First-principles data

| crystal | space group | system | method | remark | result |
|---|---|---|---|---|---|
| Li₂CdI₄ | #62 | - | r²SCAN+rVV10 | - | calculated density 4.60 g/cm^3; decomposition energy ΔE_d (compound minus competing phases) 18 meV/atom; atomization energy per atom 2.55 eV/atom |
| Cu₂In₂TeS₃ | #5 | - | Boltzmann equation in r²SCAN | - | relative coherence contribution to the lattice thermal conductivity at 300 K (BTE, r2SCAN) 1.51 %; r2SCAN Boltzmann-transport lattice thermal conductivity anisotropy (highest/lowest direction) at 300 K 1.11; lowest directional κ_L at 300 K (r2SCAN, phonon BTE) 5.96 W m⁻¹ K⁻¹; mean fractional phonon linewidth ⟨Γ/ω⟩ at T = 300 K from r²SCAN 2.5 %; average lattice thermal conductivity at 300 K (r2SCAN) 6.27 W m⁻¹ K⁻¹ |
| La₂YO₃ | #164 | - | phonons alone in r²SCAN, at 300 K | - | r2SCAN electron mean free path at 300 K, including any spin-orbit correction 2.8 nm; electron-phonon resistivity ρ_e-ph at T = 300 K 49.66 micro-ohm cm |
| La₂Mn₂Co₁₅ | #166 | (112̄3) surface | r2SCAN meta-GGA | - | γ_surf 1.76 J/m² |
| NaBa₂O | #67 | - | rev-vdW-DF2 | - | average volume per atom 42.7 Å³/atom |
| TiNb4Mo3 | Pmmm | (001) surface | r2SCAN meta-GGA | - | γ_surf 2.51 J/m² |
| Mg8V5O16 | P1 | - | r²SCAN+U with independent particles and r²SCAN+U's gap | - | spread of the absorption onset energy E_onset between polarisations 0.25 eV; electronic contribution to the relative permittivity at the independent-particle level 4.89; optical absorption coefficient α at 589 nm 0.89 per μm; photovoltaic efficiency limit for an absorber thickness of 50 nm 4.2 % |
| Ag2ZnGa | Imm2 | - | r2SCAN meta-GGA | - | total magnetic moment per atom 0.00 μ_B/atom |
| AuSb | #225 | - | G0W0 from r²SCAN | - | inelastic lifetime τ of 2 eV electrons in the G0W0 approximation 5.9 fs; hot-electron inelastic mean free path at 2 eV calculated with G0W0 8.0 nm; hot-electron inelastic mean free path at 5 eV calculated with G0W0 2.8 nm; hot-hole lifetime at 2 eV (G0W0) 8.1 fs; G0W0 hole inelastic mean free path at 2 eV 9.5 nm |
| chalcopyrite AgAlSe₂ | #122 | - | Boltzmann equation in r²SCAN | - | relative coherence contribution to the lattice thermal conductivity at 300 K (BTE, r2SCAN) 15.00 %; r2SCAN Boltzmann-transport lattice thermal conductivity anisotropy (highest/lowest direction) at 300 K 1.25; lowest directional κ_L at 300 K (r2SCAN, phonon BTE) 0.72 W m⁻¹ K⁻¹; mean relative phonon linewidth at 300 K (BTE, r2SCAN) 4.40 %; average lattice thermal conductivity at 300 K from the Boltzmann transport equation with r2SCAN 0.84 W m⁻¹ K⁻¹; direction-averaged κ_L (r2SCAN, 300 K, 20 nm grains) 0.53 W m⁻¹ K⁻¹ |
| Li₂W₂O₇ | #2 | - | r2SCAN meta-GGA | - | formation energy per atom -2.38 eV/atom |
| normal spinel Mg₂TiO₄ | #227 | - | r²SCAN+U | - | average volume per atom 10.5 Å³/atom |
| Cu₆CrO₈Br | #225 | - | r²SCAN+U | - | formation energy per atom -0.98 eV/atom |
| Gd₃YV₄O₁₆ | #21 | - | r2SCAN meta-GGA | - | average volume per atom 13.6 Å³/atom |
| Ba₂W₃O₁₀ | #12 | - | Boltzmann equation in r²SCAN | without scattering by electrons | r2SCAN Boltzmann-transport lattice thermal conductivity anisotropy (highest/lowest direction) at 300 K 1.21; lattice thermal conductivity along the least conductive direction at 300 K (r2SCAN) 2.12 W m⁻¹ K⁻¹; average lattice thermal conductivity at 300 K from the Boltzmann transport equation with r2SCAN 2.31 W m⁻¹ K⁻¹ |
| InAl₇N₈ | #8 | - | r2SCAN meta-GGA | - | electronic contribution to the dielectric constant 4.50; wavenumber of the lowest optical phonon at the Γ point 147 cm⁻¹; maximum zone-center phonon frequency with LO-TO splitting 882 cm⁻¹; mean polar phonon frequency 618 cm⁻¹ |